Within r2SCAN, cubic Cr4InSe8 (space group F-43m) is found to have a calculated insulating-spin bandgap of 0.72 eV.

Within r2SCAN, orthorhombic SnNiAgS4 (space group Imma) is found to have a calculated insulating-spin bandgap of 0.63 eV.

hexagonal LaCs2F6 (space group P-62m) was studied in r2SCAN, where its calculated insulating-spin bandgap equals 7.64 eV.

rhombohedral CuBaF6 (space group R-3m) was studied in r2SCAN, where its calculated insulating-spin bandgap equals 1.76 eV.

Within r2SCAN, orthorhombic MnCaBa2N4 (space group Pbca) is found to have a calculated insulating-spin bandgap of 1.82 eV.

Within r2SCAN, monoclinic SnCr5Se8 (space group Cm) is found to have a calculated insulating-spin bandgap of 1.24 eV.

Within r2SCAN, cubic TiInBa2O6 (space group Fm-3m) is found to have a calculated insulating-spin bandgap of 4.08 eV.

La5V3O7S6 (space group Pmmn) was studied in r2SCAN, where its calculated insulating-spin bandgap equals 1.60 eV.

monoclinic VMnLa2S6 (space group P21/c) was studied in r2SCAN, where its calculated insulating-spin bandgap equals 1.39 eV.

Within r²SCAN+U, Mn3O2F6 (space group P-1) is found to have a calculated insulating-spin bandgap of 3.57 eV.

Within r2SCAN, monoclinic Mn5RbSe8 (space group C2/m) is found to have a calculated insulating-spin bandgap of 1.26 eV.

trigonal Ir2NiSr3O9 (space group P-3m1) was studied in r²SCAN+U, where its calculated insulating-spin bandgap equals 1.60 eV.

Within r²SCAN+rVV10, TlMnZrTe3 (space group Cmcm) is found to have a calculated insulating-spin bandgap of 0.44 eV.

Within r2SCAN, monoclinic TiPa8S17 (space group C2/m) is found to have a calculated insulating-spin bandgap of 1.83 eV.

monoclinic Np2UK2Te6 (space group C2/m) was studied in r²SCAN+rVV10, where its calculated insulating-spin bandgap equals 2.28 eV.

Within r2SCAN, rhombohedral Co10Mn4CrSi5 (space group R-3m) is found to have a calculated insulating-spin bandgap of 1.65 eV.